bare w-ZnO(10-10), surface O atom (bonded to 2 Zn, and to Mo of the adsorbate; level with the adsorbate-free surface's top heavy atom) beside intact adsorbed MoF6, adsorbed at an areal density of 0.75/nm² / r2SCAN+rVV10 (remark: at best metastable, as a reacted form is lower; a bond of the surface opens) / d(O–Zn): 2.06 angstrom / distance from surface O to the bonded Mo atom of the adsorbate: 1.80 angstrom
α-quartz silica, germanium–carbon defect pair (Ge(Si)–C(Si)), spin state with total moment 1 μB for defect charge -1 and 0 μB for defect charge -2 / HISS (remark: one charge is never the lowest (negative U); the same atoms are lower as another defect; such values missed their lab check) / lattice relaxation energy in charge state -1, starting from the relaxed structure of charge state -2: 1.97 eV / S_HR in charge state -1, from the geometry of charge state -2: 61 / 1D effective phonon energy ħΩ, charge -1, -1/-2 CCD: 28 meV / lattice relaxation energy in charge state -2, starting from the relaxed structure of charge state -1: 2.07 eV / S_HR in charge state -2, from the geometry of charge state -1: 70 / 1D effective phonon energy ħΩ, charge -2, -1/-2 CCD: 26 meV
gaseous Al(acac)3, name: tris(acetylacetonato)aluminium / G0W0@ωB97X-D3(BJ)//ωB97X-D3(BJ) / negative of the energy of occupied level 1 relative to vacuum, counted from the highest, degenerate levels grouped: 8.4 eV
gas-phase reaction Pd(PF3)3 → Pd(PF3)2 + PF3 / a collision-limit estimate on ωB97M(2)//PBE0-D3(BJ) (remark: not checked against measurements) / log10 k_∞ (s⁻¹), upper bound, 200 °C: 7.5 / log10 k_∞ (s⁻¹), upper bound, 300 °C: 9.5 / log10 k_∞ (s⁻¹), upper bound, 400 °C: 10.9
reaction Rh(hfac)(CO)2* → Rh(CO)2* + hfac* on Rh(111) precovered with 7.6 O per nm², 1.57 nm² cell, hfac: hexafluoroacetylacetonate / rev-vdW-DF2 (remark: this method missed its lab check on clean surfaces' barriers; the layer rearranges into a higher form than its reference, and a lower one may exist; the layer has a lower arrangement that the search missed; the barrier may be too high, as the path starts above the reactants' lowest state; the search may have missed a lower arrangement of the layer) / energy barrier for the surface reaction from the adsorbed initial state: 2.57 eV
clean α-Al2O3(0001) surface, ligand transfer O* + COF2 → O-COF* + F*, which hands F to a top Al atom (originally bonded to 3 O), in-plane supercell area: 1.37 nm2 / ωB97M-V//r2SCAN+rVV10 (remark: not checked against measurements) / ΔE_ads before reaction (negative if bound): -1.29 eV / reaction energy with the separated reactants as the zero of energy: -2.20 eV / reaction energy relative to the separated reactants, at the most favorable site found: -2.76 eV
CH3CH(CH3)OH* decomposition to CH3CH(CH2)OH* and H* on the (111) face of iridium carrying 3.1 acetylacetonate groups per square nanometer, 1.61 nm² cell, acac: acetylacetonate / harmonic transition-state theory on rev-vdW-DF2 (remark: this method missed its lab check on clean surfaces' barriers; the layer has a lower arrangement that the search missed; the layer rearranges into a higher form than its reference, and a lower one may exist; the search may have missed a lower arrangement of the layer; may be too fast, as any rise to the separated fragments isn't counted) / log10(k_1/s⁻¹), forward step, T = 200 °C: -1.2 / log10(k_1/s⁻¹), forward step, T = 300 °C: 1.1 / log10(k_1/s⁻¹), forward step, T = 400 °C: 2.7 / common logarithm of the reaction probability per surface collision from the gas phase at 300 °C, layer blocking not included: -12.8
amorphous oxide of In and Ga in the atomic ratio 1:2, 13 O atoms (those within 4 Å of the defect) at interstitial H (charge -1; as H on metal; nearest metals Ga at 1.7 Å, Ga at 1.9 Å, In at 3.3 Å, Ga at 3.4 Å and Ga at 3.4 Å) / r2SCAN meta-GGA (remark: not checked against measurements; a learned potential made the glass; usually not the lowest form at this charge; without the cell's charged background, about 0.2 eV higher per unit of positive charge) / average initial-state O 1s core-level binding energy shift relative to the same atoms in the defect-free structure: -0.19 eV
amorphous La2Hf2O7, reaction La-O + NH3 → La-NH2 + H-O of one molecule with one La-O bond, at one 2.43 Å bond picked for a low transition state, with the attacked La bonded to 5 O, and the leaving O to 1 Hf and 2 La at angles of 118° and 129° to the bond / rev-vdW-DF2 on r2SCAN+rVV10 geometries (remark: barely checked against measurements; a learned potential made the glass; other bonds change too; probably about 0.2 eV too low, to judge by coupled cluster on molecules; the search is unsure in glasses with a metal; the attacked bond doesn't fully break) / barrier height ΔE‡ relative to the infinitely separated molecule and glass: 0.40 eV / activation barrier ΔE‡ referenced to the molecule's most stable precursor state at the bond: 0.28 eV
oxygen-vacancy–fluorine complex near the interface of m-HfO2(001) grown on a-SiO2, a-SiO2 side of interface 1, d = 6.2 Å / r2SCAN meta-GGA (remark: one site in one model; shallow levels aren't counted) / most stable charge state for E_F at the valence band maximum of monoclinic HfO2: 1 e / stable charge with the Fermi level at the CBM of monoclinic HfO2: -1 e
bare Cu(100), ordered monolayer of the alcohol C8H18O (R-OH → RO* + ½ H2, R = octyl), 4.51 molecules per nm², 2 per cell / optB88-vdW on rev-vdW-DF2 geometries (remark: not checked against measurements) / ΔE_rxn per molecule (vs uncoated surface + gas, negative if favourable): -1.34 eV
4H-SiC(000-1), with one F on each top C atom, etch step (*Si)3CF + F(g) → (*Si)2CF2 + *Si• (F• breaking the C-Si back bond, from the C side), 0.98 nm² cell / RPBE//r2SCAN+rVV10 (remark: not checked against measurements; a ligand bridges two atoms, which the equation doesn't show; on the hexagonally stacked one of this polytype's two terraces) / reaction energy with the separated reactants as the zero of energy: 0.19 eV